HfSnGe2O8(010) surface (space group Cmmm), 9.9 Å film | vdW-DF3-opt2 | valence band maximum below the vacuum level 7.26 eV
LiInSi2O6 (space group C2/c), (001) surface, 10.1 Å film | vdW-DF | valence band maximum below the vacuum level 6.02 eV
KAsF6 (potassium hexafluoroarsenate(V)) (space group R-3m), (11-20) face, 15.0 Å film | HSE06 | valence band maximum below the vacuum level 11.27 eV
FeF2 (ferrous fluoride) (space group Pbcn), (001) face, 9.8 Å film | HSE06 (remark: not the ground state) | valence band maximum below the vacuum level 6.06 eV
LaLuO3 (lanthanum lutetium oxide) (space group P6_3/mmc), (11-20) face, 7.6 Å film | WC | valence band maximum below the vacuum level 4.24 eV
RbGaSbH(11-20) surface (space group P3m1), 4.4 Å film | PBEsol | valence band maximum below the vacuum level 4.06 eV
Li2PbO3 (lithium metaplumbate), (010) slab, about 14 Å thick, with Sn for the outermost Pb | HSE06 | valence band maximum below the vacuum level 6.85 eV
zircon-type cerium(IV) orthosilicate(100) surface, 10.5 Å film | PBEsol | valence band maximum below the vacuum level 7.12 eV
CaHgO2 (space group R-3m), (11-20) surface, 7.1 Å film | HSE06 | valence band maximum below the vacuum level 5.88 eV
Cd3Hg2S4Se(100) surface (space group I-4m2), 8.3 Å film | r2SCAN | valence band maximum below the vacuum level 5.84 eV
CaBiO2Cl(010) surface (space group P2_1/m), 8.2 Å film | vdW-DF3-opt1 | valence band maximum below the vacuum level 6.09 eV
zircon-type ytterbium vanadate(100) surface, 3.5 Å film | r2SCAN (remark: doubtful) | valence band maximum below the vacuum level 7.10 eV
CuAlSeTe(010) surface (space group Cc), 4.1 Å film | WC | valence band maximum below the vacuum level 5.49 eV
Ga2NP(110) surface (space group Pmc2_1), 6.1 Å film | r2SCAN | valence band maximum below the vacuum level 5.74 eV
In2Te5 (space group C2/m), sheet, 4 layers | HISS | valence band maximum below the vacuum level 5.44 eV
NaAlI4 (sodium aluminum iodide) (space group I-4), (100) face, 14.3 Å film | LDA | valence band maximum below the vacuum level 6.64 eV
MgH2OCl2(001) surface (space group Pnma), 11.3 Å film | PBEsol | valence band maximum below the vacuum level 5.65 eV
Sn2ZrF8 (space group C2/m), sheet, 1 layer | HISS | valence band maximum below the vacuum level 7.65 eV
SnBr2 (stannous bromide) (space group P6_3/m), (10-11) face, 8.1 Å film | r2SCAN | valence band maximum below the vacuum level 6.40 eV
theta-aluminium oxide(001) surface, 10.9 Å film | r2SCAN | valence band maximum below the vacuum level 6.85 eV
ScO2 (space group C2/m), (010) surface, 5.0 Å film | HSE06 | valence band maximum below the vacuum level 5.21 eV
CaBi2O4(001) surface (space group C2/m), 6.1 Å film | HSE03 | valence band maximum below the vacuum level 6.13 eV
Sb2Se3 (antimony(III) selenide), free-standing 2D crystal | PBEsol | valence band maximum below the vacuum level 4.97 eV
SnBiSbTe4, neutral tin-on-antimony antisite (Sn_Sb) in a sheet, 28-atom cell | HISS (remark: doubtful) | valence band maximum below the vacuum level 5.28 eV